Computed values

- Rb3SmP2S8 (P21): r2SCAN+rVV10 average volume per atom 26 Å³ per atom
- monoclinic Nb1 Np1 O4 (C2/c, No. 15): HSE06, on the structure from r2SCAN, of the electrons alone, at long wavelengths linear birefringence 0.239, index of refraction 2.390
- Pr2CuGa3 (P6/mmm): DFT-r2SCAN average volume per atom 22 Å³ per atom
- cubic Al16 Rh7 Zr6 (Fm-3m, No. 225), neutral Al vacancy (V<sub>Al</sub>), Al-rich: DFT-r2SCAN defect formation energy 2.5 eV
- rhombohedral Ge4 Sn2 Te7 (R-3m, No. 166), neutral Te vacancy (V<sub>Te</sub>), Te-rich: r2SCAN+rVV10 defect formation energy 0.9 eV
- antiperovskite Dy<sub>3</sub>InN: DFT-r2SCAN B<sub>0</sub> 96 GPa
- Y2Ni2In (Cmmm), (061) surface, no spin: DFT-r2SCAN γ<sub>surf</sub> 1.3 J/m²
- orthorhombic Ba1 Cr2 O4 (Pmmn, No. 59): r2SCAN+U formation energy -2.6 eV/atom